DFT results

| Crystal | Space group | Theory | Remark | ΔH_mix relative to K₃H₂F (P3̄m1) and Na₃H₂F (P3̄m1) [meV per atom] |
|---|---|---|---|---|
| K3Na3H4F2 | Cm | hybrid DFT (HSE06) | doubtful: it includes the strain energy of another functional's geometry | 49.47 |